Ga2TeSe (P-3m1), sheet, 1 layer
functional: r2SCAN+D3(BJ)
remark: doubtful: it includes the strain energy of another functional's geometry
E_f: -0.47 eV atom⁻¹

ordered AlSe0.5S0.5 (#156)
functional: LDA
E_f: -0.81 eV atom⁻¹

Mg6SiSn2 (#71)
functional: LAK
remark: doubtful: it includes the strain energy of another functional's geometry
E_f: -0.10 eV atom⁻¹

zirconium platinum silicide ZrPtSi2 (#31)
functional: BLYP
remark: doubtful: it includes the strain energy of another functional's geometry
E_f: -0.44 eV atom⁻¹

HfZr2In3C6 (Pm)
functional: MS2
remark: doubtful: it includes the strain energy of another functional's geometry
E_f: 0.39 eV atom⁻¹

Hg3SSeBr2 (C2)
functional: MACE-MPA-0 (machine-learned potential)
E_f: -0.42 eV atom⁻¹

theta-tantalum nitride (#187)
functional: PBE
remark: doubtful: it includes the strain energy of another functional's geometry
E_f: -1.33 eV atom⁻¹
experiment: TaN (phase not stated): formation enthalpy -58.2 kcal/mol (298 K)

B2 potassium chloride (#221)
functional: MS2
remark: doubtful: it includes the strain energy of another functional's geometry
E_f: -2.04 eV atom⁻¹
experiment: KCl (Fm-3m): formation enthalpy -437 kJ/mol (298 K)